DFT results

isolated neutral H–Te atom pair, lowest electronic state found, relative to the separate atoms by scalar-relativistic MP2 (remark: not checked against measurements) → interaction energy ΔE_int at 0.05 Å 9689.3 eV, interaction energy ΔE_int at 0.07 Å 6046.8 eV, interaction energy ΔE_int at 0.1 Å 3509.1 eV, interaction energy ΔE_int at 0.125 Å 2426.9 eV, interaction energy ΔE_int at 0.15 Å 1772.1 eV, interaction energy ΔE_int at 0.2 Å 1058.7 eV
freestanding ZrO2 membrane with (111) faces and 5 cation layers, derived from the polar oIII polymorph (Pca2_1), polar axis c, with 1 NH3 taken up on each face per 46 Å² cell by r2SCAN+rVV10 (remark: not checked against measurements) → average bond length of 4-fold coordinated O at the negative polar surface 2.21 Å, mean net atomic charge from Bader analysis for oxygen bonded to 4 cations on the face at the negative end of the polarisation -1.34 e